First-principles data

The (100) surface of Cu2O (space group Cmcm) (7.4 Å film) was studied in HSE12s, where its calculated band gap equals 2.58 eV. Experiment gives bulk Cu2O (phase not stated) a band gap of 2.0 eV (direct, approximate value). The point defect Ru_Fe in FePd3 (space group P6_3/mmc, No. 194) (site fraction 1/6) was studied in PBEsol, where its substitution energy equals 1.15 eV. The point defect Cd_Ag× in RbAg3CdC6N6 (space group P312, No. 149) (34-atom supercell, elemental reference states) was studied in SCAN+rVV10 (remark: doubtful: it includes the strain energy of another functional's geometry), where its defect formation energy equals 0.86 eV. The (110) surface of Ru4GeSi3 (space group P4/mmm) (10.4 Å film) was studied in HSE06, where its work function equals 4.91 eV. Within rVV10, the point defect Vac_Pt× (site 1 of 3) in Mg4YPt5 (space group P4/mmm, No. 123) (40-site supercell) is found to have a density of states within about 0.4 eV of the Fermi level of 0.334 states/eV per atom. a (10-11)-oriented LaC8 surface (space group P6/mmm, No. 191) (t_film = 9.5 Å) was studied in r2SCAN, where its work function equals 1.83 eV. Within PBEsol, TlCO2H (space group Pnna, No. 52) is found to have a volume of 15.7 Å³/atom. The (100) surface of Ra2AuO3 (space group Immm) (7.7 Å film) was studied in r2SCAN, where its calculated band gap equals 0.00 eV. Within SCAN+rVV10, the point defect As_Te (site 3 of 3) in a sheet of ScSb5Se6Te3 (site fraction 1/9) (remark: doubtful) is found to have a work function of 5.06 eV. Within r2SCAN, the (11-20) surface of Ir3Co4 (space group R3m) (3.9 Å film) is found to have a net moment of 1.15 μB/atom. Within PBEsol, tin telluride (space group P6_3/mmc, No. 194) is found to have a calculated band gap of 0.00 eV. Experiment gives SnTe (phase not stated) a band gap of 0.3 eV (4.2 K, direct, band order inverted at L). Within PBEsol, a (110)-oriented PdAgZn2 surface (space group Fm-3m, No. 225) (t_film = 10.8 Å) is found to have a density of states within about 0.2 eV of the Fermi level of 0.345 states/eV per atom.